Computed values

## hydroxylated m-ZrO2(-111) at a bridging OH coverage of 4.5 nm⁻², C atom (bonded to 3 C and Hf; one of 2 alike) of intact adsorbed Hf(MeCp)2Me(OMe), 0.75 nm⁻² coverage
PBEsol ΔSCF on r2SCAN+rVV10 geometries results
remark: its lab check passed, but had no case like this
C 1s binding energy (referenced to the vacuum level of the adsorbate-free surface, calibrated to one measured line): 289.46 eV

## NbAl3 (#139), D0₂₂, uniaxial tension along [111], other stresses relaxed
r2SCAN meta-GGA results
remark: past the first instability in r2SCAN
transverse strain perpendicular to the loading direction and to [1-10] at 15% tensile strain: -2.9 %
transverse strain perpendicular to the loading direction and to [1-10] at 17.5% tensile strain: -3.5 %
transverse strain perpendicular to the loading direction and to [1-10] at 20% tensile strain: -4.1 %
transverse strain perpendicular to the loading direction and to [1-10] at 22.5% tensile strain: -4.8 %
transverse strain perpendicular to the loading direction and to [1-10] at 25% tensile strain: -5.3 %
transverse strain perpendicular to the loading direction and to [1-10] at 27.5% tensile strain: -6.1 %